First-principles data

- orthorhombic Ga5NAs4 (space group Imm2, no. 44), (100) slab, 7.7 Å thick: HSE06 (remark: doubtful: it includes the strain energy of another functional's geometry) surface energy 0.52 J/m²
- monoclinic Zn8PdCa3 (space group C2/m, no. 12), (100) slab, 4.4 Å thick: optB88-vdW (remark: doubtful: it includes the strain energy of another functional's geometry) surface energy 1.26 J/m²
- hexagonal Ga3Ti10As3 (space group P-62m, no. 189), Nb replacing Ti (next to 2 As, 3 Ga and 10 Ti), 1 of 20 replaced: r²SCAN+rVV10 density of states within about 0.4 eV of the Fermi level 0.701 states/eV per atom
- orthorhombic IrRu (space group Pmma, no. 51): HSE06 calculated band gap 0.00 eV
- tetragonal Al4TaTi (space group I-4m2, no. 119), Cd replacing Al (next to 8 Al and 4 Ti), 1 of 16 replaced: r²SCAN+SOC density of states within about 0.4 eV of the Fermi level 0.458 states/eV per atom
- Ca3N2 (space group R-3c): HSE06 energy of formation -0.73 eV per atom [experimental value: Ca3N2 (Ia-3): formation enthalpy = -429.3 kJ/mol]
- Ag2CuSbSe4 (space group I-42m), Li substituting for Ag, 1 in 8: r²SCAN lattice constant a 5.745 Å, lattice constant c 12.40 Å, mean distance from the doped site to its 4 nearest neighbours 2.551 Å, change in volume per atom -0.749 %
- tetragonal ordered PbS0.2Se0.8 (space group I4/m, no. 87), Ge replacing Pb (next to 2 S and 4 Se), 1 of 15 replaced: optB88-vdW calculated widest gap near the Fermi level 0.537 eV, calculated gap between filled and empty levels 0.537 eV